Computed values

Ra2HfWO6 (I4/mmm)
functional: HSE06
volume: 14.4 Å³ per atom